Within hybrid DFT (HSE06), Ga$_{5}$ScB$_{2}$N$_{8}$ [No. 156] is found to have a calculated energy band gap of 3.2 eV. Ti$_{4}$CaSrO$_{10}$ [No. 1] (-2% biaxial strain in the (100) plane) was studied in PET-MAD-S 1.6 (machine-learned potential), where its strain energy equals 6.054 meV per atom and its average in-plane stress (σ$_{xx}$ + σ$_{yy}$)/2 (tensile > 0) equals -3.878 GPa. Within PBEsol+DMFT, CoTa$_{2}$ [No. 140] (-1.5% uniaxial strain along [110]) is found to have a largest long-lived d-shell local moment in the paramagnetic state of 0.096 μB, a maximum equal-time d-shell moment of 1.434 μB and a quasiparticle mass renormalization of 1.076. Zr6N [P-31m] was studied in SevenNet-0 (machine-learned potential), where its lowest optical-branch frequency at the BZ center (negative for an imaginary mode) equals 69.05 cm^-1. Within optPBE-vdW, Al$_{2}$Zn$_{5}$Ca$_{2}$ [No. 123] (on the lattice of Ca2Ag5Al2) (remark: doubtful) is found to have a density of states within about 0.2 eV of the Fermi energy of 0.436 states/eV per atom. AgKRbP [No. 11] was studied in hybrid DFT (HSE06), where its volumetric mass density equals 3.610 g/cm3, its avg. NN distance r$_{NN}$ equals 2.932 Å, its a-axis length equals 6.321 Å, its length of lattice vector b equals 6.086 Å, its unit cell dimension c equals 6.514 Å and its β (conventional cell) equals 104.8 deg. Hf2PtTe6 [R-3] was studied in r²SCAN+D3(BJ), where its atomic volume equals 30 Å^3/atom. Within hybrid DFT (HSE06), titanium(IV) oxide(B) is found to have a shortest Ti nearest-neighbour distance of 1.753 Å and a longest Ti–X distance (X = first-shell neighbor) of 2.120 Å. Within MACE-MPA-0 (machine-learned potential), Pd$_{2}$Rh$_{2}$SbAs [No. 99] is found to have an E$_{form}$ of -0.4 eV per atom. Within DFT-LDA, IrMn$_{2}$ [No. 12] (at 3 GPa) is found to have a density of states within about 0.2 eV of the Fermi energy of 0.982 states/eV per atom. ordered Zr$_{0.5}$Ti$_{0.5}$Co [No. 131] was studied in BEEF-vdW (remark: doubtful: it includes the strain energy of another functional's geometry), where its energy relative to the ordered Fm$\bar{3}$m structure equals -1.040 meV per atom. Within DFT-LDA, cubic Bi3AlO [Pm-3m] is found to have an incompressibility of 71 GPa. Mn$_{4}$N (tetramanganese nitride) [No. 221] (+1.5% biaxial strain in the (110) plane) was studied in hybrid DFT (HSE06), where its calculated energy band gap equals 0.0 eV. Within hybrid DFT (HSE06), Sr4RhAg3 [R-3m] is found to have a calculated energy band gap of 0.0 eV. Within OFR2, TiCdSeO$_{6}$ [No. 163] is found to have a m$_{e}$* of 0.52 m₀. Within DFT (PBEsol), Ga$_{2}$ZnAsPO$_{7}$ [No. 146] is found to have an E$_{form}$ of -1.6 eV per atom.